Within HSE06 on r2SCAN geometries, an In atom (bonded to 6 O at 2.14 to 2.37 Å) in melt-quenched amorphous InGaZnO₄ (quench rate 270 K/ps) (defect-free quenched configuration #4) (remark: such values missed their lab check, which had only other elements; a learned potential made the glass) is found to have a quadrupole coupling C_Q of ¹¹⁵In of 263 MHz. Within LAK on r2SCAN geometries, an In atom (bonded to 6 O; 3.68 Å from the defect) at interstitial H (charge -1; as H on metal; nearest metals In at 1.9 Å, In at 2.0 Å, In at 2.9 Å, In at 3.1 Å and In at 3.1 Å) in In₂O₃ in the amorphous state (remark: such values missed their lab check, which had only other elements; a learned potential made the glass; usually not the lowest form at this charge) is found to have a quadrupole coupling C_Q of ¹¹⁵In of 204 MHz. An In atom (bonded to 5 O at 2.05 to 2.31 Å) in amorphous In-Ga-Zn oxide (In:Ga:Zn = 3:1:2) (defect-free, quenched sample 5) was studied in LAK on r2SCAN geometries (remark: such values missed their lab check, which had only other elements; a learned potential made the glass), where its quadrupole coupling C_Q of ¹¹⁵In equals -276 MHz. An In atom (bonded to 6 O at 2.05 to 2.64 Å) in a-InGaZnO (In:Ga:Zn = 4:1:1) (defect-free quenched configuration #4) was studied in r2SCAN (remark: such values missed their lab check, which had only other elements; a learned potential made the glass), where its quadrupole coupling C_Q of ¹¹⁵In equals 236 MHz and its field-gradient asymmetry η equals 0.48. Within HSE06 on r2SCAN geometries, an In atom (bonded to 5 O at 2.04 to 2.38 Å) in amorphous In-Ga-Zn oxide (In:Ga:Zn = 5:1:3) (defect-free, quenched sample 2) (remark: such values missed their lab check, which had only other elements; a learned potential made the glass) is found to have a quadrupole coupling C_Q of ¹¹⁵In of -405 MHz. Within r2SCAN, an In atom (bonded to 6 O; 3.77 Å from the defect) at an O vacancy holding one H (charge +1; as H on metal; the missing O was bonded to 1 In and 3 Ga; nearest metals Ga at 2.1 Å, Ga at 2.1 Å, In at 2.2 Å, Ga at 2.4 Å and Ga at 3.2 Å) in amorphous In-Ga-O with In:Ga = 1:2 (remark: such values missed their lab check, which had only other elements; a learned potential made the glass; the sign means little, as η is near 1) is found to have a quadrupole coupling C_Q of ¹¹⁵In of -240 MHz and a field-gradient asymmetry η of 0.96. Within LAK on r2SCAN geometries, an In atom (bonded to 6 O at 2.09 to 2.40 Å) in amorphous In-Ga-Zn oxide (In:Ga:Zn = 2:1:1) (defect-free, quenched sample 3) (remark: such values missed their lab check, which had only other elements; a learned potential made the glass) is found to have a quadrupole coupling C_Q of ¹¹⁵In of 244 MHz. Within LAK on r2SCAN geometries, an In atom (bonded to 4 O; to 5 O without the defect; 2.13 Å from the defect) at an O vacancy (charge 0; the missing O was bonded to 3 In; nearest metals In at 1.4 Å, In at 2.1 Å, In at 2.4 Å, In at 3.3 Å and In at 3.3 Å) in amorphous In-Zn-O with In:Zn = 2:1 (remark: such values missed their lab check, which had only other elements; a learned potential made the glass; the sign means little, as η is near 1) is found to have a quadrupole coupling C_Q of ¹¹⁵In of -129 MHz. Within HSE06 on r2SCAN geometries, an In atom (with a share of the trapped electrons; neighbours O at 2.15, 2.17, 2.24, 2.24 and 2.62 Å; nearest metal In at 2.76 Å; 2.96 Å from the defect) at interstitial H (charge -1; as a hydroxyl; nearest metals In at 2.5 Å, In at 2.6 Å, In at 2.6 Å, In at 2.7 Å and In at 3.0 Å) in amorphous In-Zn-O with In:Zn = 5:1 (remark: such values missed their lab check, which had only other elements; a learned potential made the glass; it may ionize in a larger cell; metals trap two of the electrons, and in HSE06 such forms are almost never as stable as charge +1; includes a lasting rearrangement of the glass) is found to have a quadrupole coupling C_Q of ¹¹⁵In of 292 MHz and a field-gradient asymmetry η of 0.51. An In atom (neighbours O at 2.11, 2.14, 2.14, 2.16 and 2.35 Å; nearest metal Ga at 2.97 Å; 2.27 Å from the defect) at an O vacancy (charge +2; the missing O was bonded to 1 In, 1 Ga and 1 Zn; nearest metals Zn at 1.7 Å, Ga at 2.0 Å, In at 2.3 Å, Ga at 2.6 Å and Ga at 2.8 Å) in amorphous In-Ga-Zn oxide (In:Ga:Zn = 1:3:2) was studied in LAK on r2SCAN geometries (remark: such values missed their lab check, which had only other elements; a learned potential made the glass), where its quadrupole coupling C_Q of ¹¹⁵In equals 142 MHz and its field-gradient asymmetry η equals 0.81. Within HSE06 on r2SCAN geometries, an In atom (bonded to 6 O; 2.77 Å from the defect) at interstitial H (charge -1; as a hydroxyl; nearest metals In at 2.7 Å, In at 2.7 Å, In at 2.7 Å, In at 2.8 Å and In at 2.9 Å) in amorphous In-Ga oxide (In:Ga = 3:1) (remark: such values missed their lab check, which had only other elements; a learned potential made the glass; it may ionize in a larger cell; metals trap two of the electrons, and in HSE06 such forms are almost never as stable as charge +1; the sign means little, as η is near 1) is found to have a quadrupole coupling C_Q of ¹¹⁵In of -193 MHz. An In atom (bonded to 5 O; 3.06 Å from the defect) at an O vacancy (charge +2; the missing O was bonded to 2 In and 1 Zn; nearest metals In at 2.3 Å, In at 2.4 Å, Zn at 2.8 Å, In at 2.8 Å and In at 3.1 Å) in a-InGaZnO (In:Ga:Zn = 2:1:2) was studied in HSE06 on r2SCAN geometries (remark: such values missed their lab check, which had only other elements; a learned potential made the glass), where its quadrupole coupling C_Q of ¹¹⁵In equals -245 MHz.